Calculated properties

* SrCo2GeO6 (C2/m): r2SCAN+U density 5.11 g/cm³, energy above competing phases -10 meV/atom
* AlInNbTe₅ (P2, No. 3): r2SCAN+rVV10 volume 33 Å³ per atom
* BiCdLi (Pnma, No. 62), (100) slab: r2SCAN+D4 surface energy 0.3 J/m²
* Br₄KTl (P2₁2₁2₁, No. 19), (010) slab: r2SCAN+rVV10 surface energy 0.2 J/m²
* FeNaO₄Se (P2₁/c, No. 14): r2SCAN+U+rVV10 density 4.25 g/cm³
* In₃O₃Sc (Cm, No. 8): r2SCAN density 5.74 g/cm³, energy above competing phases 125 meV/atom, cohesive energy 4.74 eV/atom, states at Fermi level 0.02 per eV per atom
* Al₂CO₅ (P1̄, No. 2): r2SCAN+rVV10 calculated band gap 5.9 eV
* Ta2Fe4AlSi (P4/mmm): r2SCAN formation energy -0.3 eV per atom